With PBEsol, we obtain for Co_3 on hydroxylated monoclinic HfO2(-111), terminal OH density 2.3 nm⁻², bridging OH density 2.3 nm⁻² (lowest-energy structure found, unreacted with the surface) (remark: the same calculation in r2SCAN+rVV10 missed its lab check; rests on an intact structure that is metastable against reacting with the surface) a −E_form per atom of the adsorbed cluster, relative to isolated adatoms (positive = stable) of 0.61 eV, a reaction energy for cluster(N) → cluster(N−1) + isolated adatom, all adsorbed of 1.30 eV, a ΔE per atom relative to bulk metal of 2.34 eV and an average energy per atom needed to remove all atoms of the cluster from the surface to vacuum as free atoms of 3.48 eV.
With HSE06, we obtain for Si dangling bond back-bonded to two Si and one O near the HfO2/Si(001) interface (0.4 Å into the Si from interface 1, the upper (001) face of Si against HfO2, total charge 0, reaction: Si-H + NH3 → Si-NH2 + H2) (remark: one path at one site in one model; not checked against measurements) an energy of the reaction's starting structure, taking the isolated uncharged passivated site plus NH3 in vacuum as zero of 0.43 eV and an energy of the transition state with respect to a lone neutral passivated site and a free NH3 molecule of 1.88 eV.
Calculations on an O atom (bonded to 2 In and 1 Zn; to 1 In and 2 Zn without the defect; 2.77 Å from the defect) at an O vacancy with one H 3.7 Å away (charge -1; as H on metal; the missing O was bonded to 1 In and 2 Zn; the metals nearest to the vacant site are In at 1.7 Å, Zn at 1.8 Å, Zn at 1.9 Å, Zn at 2.5 Å and Zn at 3.2 Å) in low-density a-InGaZnO4 model with ρ = 5.24 g·cm⁻³ with HSE06 on r2SCAN geometries (remark: such values missed their lab check; a learned potential made the glass; metals trap two of the electrons, and in HSE06 such forms are almost never as stable as charge +1) yield a C_Q(¹⁷O) of 6.26 MHz.
Calculations on a free-standing (100) slab of polar orthorhombic (Pca21) Hf0.5Zr0.5O2 with 6 cation layers (polar axis c, Hf and Zr in alternate planes, 1×2 cell, bare, doped with 1 La for Hf and 1 F for O per 51 Å² cell, dopants in the middle layers) with r2SCAN+rVV10 (remark: not checked against measurements; the k-mesh can miss a band edge) yield an ionization energy of the face with the higher pre-doping vacuum level of 7.49 eV, an IE on the side of the slab with the lower vacuum level before doping of 7.65 eV, an electron affinity at the face with the higher pre-doping vacuum level of 3.35 eV, an EA on the side with the lower vacuum level before dopant incorporation of 3.50 eV and a calculated bandgap energy (counting any surface states) of 4.14 eV.
Calculations on a substitutional molybdenum impurity in C (Fd-3m, cubic) (ground-state configuration in each charge state) with DD-r2SCAN yield a (0/+) charge transition level above the VBM of 0.79 eV, a ∂(ε(+1/0) − E_VBM)/∂P of 1 meV/GPa and a pressure derivative of the (+1/0) level depth below the conduction-band minimum of 4 meV/GPa.
Calculations on the band of the Hf-O stretch of O bonded to Hf and Zr (one mode per cell) at the reacting site after the step O-HfCl3* + H2O → O-HfCl2(OH)* + HCl (earlier: HfCl4 binds at O-H and loses Cl as HCl) on hydroxylated monoclinic ZrO2(-111), with 4.5 bridging OH per nm² (1.3 nm² cell) with PBEsol (remark: not checked against measurements; the product may have lower forms) yield an infrared intensity per cell for polarization perpendicular to the surface of 0.5 km/mol.
Calculations on the gas-phase dissociation Zr(NMe2)3(SMe)⁺ → Zr(NMe2)3 + SMe⁺ (rearranged) with ωB97M-V//ωB97X-D3(BJ) (remark: not checked against measurements) yield a fragmentation energy at 0 K of 4.58 eV.
Calculations on the reaction Hf* + 4 F* + 4 SiBr4(g) → HfBr4(g) + 4 SiFBr3(g) at the added Hf atom (originally bonded to 6 F) on HfF4(100) with one added HfF4 unit (1.52 nm^2 surface supercell) with ωB97M-V//r2SCAN+rVV10 (remark: r2SCAN+rVV10 missed its lab check on which materials etch) yield a ΔE_overall per atom removed of 0.79 eV.
With HSE06 on r2SCAN geometries, we obtain for an O atom (bonded to 2 In and 1 Ga at 1.84 to 2.16 Å) in amorphous 1:3:6 indium-gallium-zinc oxide (no defects, quench #5) (remark: such values missed their lab check; a learned potential made the glass) a C_Q(¹⁷O) of 3.02 MHz.
Calculations on interstitial manganese in zinc-blende SiGe (an ordered alloy, charge +1, spin 2, about C3v symmetry, nucleus: Ge with 4 Si at 2.39 to 2.47 Å and 1 Mn at 2.83 Å, 2.83 Å from the atom with the most spin, mean of 3 alike) with PBEsol on HSE06 geometries yield a ∫(ρ↑ − ρ↓) dV over the atom's Voronoi cell of 0.006 electrons.
Calculations on the reaction Rh(acac)(cod)* → Rh(CH3C(O)CHC(CH2)O)(cod)* + H* on Rh(211) precovered with 7.9 O per nm² (1.78 nm² cell, acac: acetylacetonate, cod: 1,5-cyclooctadiene) with harmonic transition-state theory on optB88-vdW//rev-vdW-DF2 (remark: the same calculation in rev-vdW-DF2 missed its lab check on clean surfaces' barriers; may be too fast, as any rise to the separated fragments isn't counted) yield a log10(reaction probability per collision from the gas) at 300 °C, site blocking by the layer ignored of -1.4.
Calculations on the band of the O-H stretch of weakly hydrogen-bonded OH2 bonded to Y (one mode per cell) at the reacting site after the step Y-O-H* + HfCl4 → Y-O-HfCl3* + HCl (earlier: YCp3 binds at O-H and loses Cp as CpH, then H2O replaces the grafted group's Cp with OH, releasing CpH (twice)) on (101) surface of α-cristobalite SiO2 with 4.9 Q³ silanols/nm² (supercell cross-section 1.6 nm²) with rev-vdW-DF2 (remark: one OH had gained or lost an atom beforehand, which the equation doesn't show; the product may have lower forms) yield an average interatomic distance in the bonds that stretch of 0.984 Å.